DFT results

r2SCAN+rVV10 gives K2NaHoCl6 (space group P21/c) a closest Ho–Cl contact distance of 2.61 Å, a closest Na–Cl contact distance of 2.72 Å and a closest K–Cl contact distance of 3.10 Å.
r²SCAN predicts that Zn6RhNi (space group Fmmm) has a Zn–Zn nearest-neighbor distance of 2.53 Å, a closest Ni–Zn contact distance of 2.60 Å and a closest Rh–Zn contact distance of 2.60 Å.
r²SCAN gives ReCs2F6 (space group Fm-3m) a closest Re–F contact distance of 1.96 Å and a closest Cs–F contact distance of 3.23 Å.
r²SCAN gives SnAuSr2 (space group P21/m) a closest Au–Sn contact distance of 2.89 Å, a closest Sr–Au contact distance of 3.34 Å and a closest Sr–Sn contact distance of 3.34 Å.
r²SCAN predicts that Ga12Pt7Sr2 (space group P-6) has a closest Pt–Ga contact distance of 2.53 Å, a closest Sr–Ga contact distance of 3.20 Å and a closest Sr–Pt contact distance of 3.24 Å.
r²SCAN gives LiSiB (space group F-43m) a closest Li–B contact distance of 2.16 Å and a closest Si–B contact distance of 2.16 Å.
r²SCAN gives FeMo12Si3 (space group Pmmm) a Mo–Mo nearest-neighbor distance of 2.43 Å, a closest Mo–Si contact distance of 2.73 Å and a closest Mo–Fe contact distance of 2.74 Å.
r2SCAN+rVV10 gives Pb7SBr12 (space group R-3) a closest Pb–Br contact distance of 3.00 Å and a closest Pb–S contact distance of 3.01 Å.
r²SCAN gives V6WCr (space group Cmmm) a closest V–Cr contact distance of 2.56 Å, a V–V nearest-neighbor distance of 2.57 Å and a closest V–W contact distance of 2.60 Å.
r²SCAN predicts that BaN2H4 (space group I41/amd) has a closest N–H contact distance of 1.02 Å and a closest Ba–N contact distance of 2.79 Å.
r2SCAN+U predicts that WUTlO6 (space group Imma) has a closest W–O contact distance of 1.91 Å, a closest U–O contact distance of 2.14 Å and a closest Tl–O contact distance of 2.68 Å.
r²SCAN predicts that RhZrSc3 (space group C2/m) has a closest Sc–Rh contact distance of 2.69 Å and a Zr–Zr nearest-neighbor distance of 3.08 Å.
r2SCAN+rVV10 gives C8H18N8O4S2 (space group P21/c) a closest H–N contact distance of 1.02 Å, a closest C–H contact distance of 1.09 Å, a closest C–O contact distance of 1.25 Å, a closest C–N contact distance of 1.32 Å and a closest C–S contact distance of 1.68 Å.
r²SCAN predicts that RuNiCaB2 (space group I-4m2) has a closest Ni–B contact distance of 2.04 Å, a closest Ru–B contact distance of 2.04 Å and a closest Ca–B contact distance of 3.09 Å.
r²SCAN gives KAc2IO8 (space group P2/m) an O–O nearest-neighbor distance of 1.47 Å, a closest I–O contact distance of 1.88 Å, a closest Ac–O contact distance of 2.58 Å and a closest K–O contact distance of 2.82 Å.
r2SCAN+rVV10 gives BaRbAs3 (space group C2/m) an As–As nearest-neighbor distance of 2.48 Å, a closest Ba–As contact distance of 3.24 Å and a closest Rb–As contact distance of 3.42 Å.
r2SCAN+U gives Fe6O5F7 (space group C2) a closest Fe–O contact distance of 1.84 Å and a closest Fe–F contact distance of 1.98 Å.
r2SCAN+rVV10 predicts that Np2YTl3Se6 (space group C2/m) has a closest Y–Se contact distance of 2.87 Å, a closest Np–Se contact distance of 2.93 Å and a closest Tl–Se contact distance of 3.29 Å.
r²SCAN predicts that Pa3As4 (space group I-43d) has a closest Pa–As contact distance of 2.93 Å.
r2SCAN+rVV10 predicts that CrH16C8O2Br2 (space group P-1) has a closest H–C contact distance of 1.09 Å, a closest C–O contact distance of 1.45 Å, a closest Cr–O contact distance of 2.06 Å and a closest Cr–Br contact distance of 2.56 Å.
r²SCAN gives Pt4Y3 (space group R-3) a closest Y–Pt contact distance of 2.84 Å and a Pt–Pt nearest-neighbor distance of 2.85 Å.
r²SCAN predicts that Al4CoSr (space group Pmma) has a closest Co–Al contact distance of 2.29 Å and a closest Sr–Co contact distance of 3.17 Å.
r2SCAN+rVV10 gives C14H6BiClN2O4 (space group P-1) a closest C–H contact distance of 1.08 Å, a closest C–O contact distance of 1.23 Å, a closest C–N contact distance of 1.32 Å, a C–C nearest-neighbor distance of 1.36 Å, a closest Bi–O contact distance of 2.44 Å and a closest Bi–Cl contact distance of 2.53 Å.
r²SCAN gives NbCr3Na3S8 (space group R-3m) a closest Cr–S contact distance of 2.42 Å, a closest Nb–S contact distance of 2.50 Å and a closest Na–S contact distance of 2.83 Å.
r²SCAN predicts that CuErSrS3 (space group Cmcm) has a closest Cu–S contact distance of 2.31 Å, a closest Er–S contact distance of 2.71 Å and a closest Sr–S contact distance of 2.98 Å.
r²SCAN gives NiYGe3 (space group I4mm) a closest Ni–Ge contact distance of 2.28 Å and a closest Y–Ge contact distance of 3.13 Å.
r²SCAN gives Co6Ge2B (space group Amm2) a closest Co–B contact distance of 2.04 Å and a closest Co–Ge contact distance of 2.39 Å.
r2SCAN+rVV10 gives SnCaLi2Br6 (space group R3) a closest Li–Br contact distance of 2.64 Å, a closest Ca–Br contact distance of 2.89 Å and a closest Sn–Br contact distance of 2.96 Å.
r2SCAN+rVV10 gives SnCu2RbCl8 (space group P-1) a closest Cu–Cl contact distance of 2.22 Å, a closest Sn–Cl contact distance of 2.39 Å and a closest Rb–Cl contact distance of 3.27 Å.
r²SCAN gives Ru3NiZr4 (space group Pmmm) a closest Zr–Ni contact distance of 2.79 Å and a closest Zr–Ru contact distance of 2.81 Å.
r²SCAN predicts that CuBa2GeSi2 (space group Fmmm) has a closest Cu–Si contact distance of 2.37 Å, a closest Ge–Si contact distance of 2.48 Å and a closest Ba–Ge contact distance of 3.45 Å.
r²SCAN gives GaCo2Mg3 (space group Fd-3m) a closest Co–Ga contact distance of 2.46 Å and a closest Mg–Co contact distance of 2.81 Å.